With r2SCAN+rVV10, we obtain for the reaction O-Sn(tBu)(NMe2)2* + H2O → O-Sn(tBu)(NMe2)(OH)* + HNMe2 (co-reactant's ligand exchange; following O-H* + Sn(tBu)(NMe2)3 → O-Sn(tBu)(NMe2)2* + HNMe2; the grafted Sn is bonded to one O of the surface) on bixbyite In2O3(111) with a bridging hydroxyl coverage of 3.4 OH/nm² (1.78 nm² simulation cell) a d_Sn-O (new bond, final state) of 1.98 Å.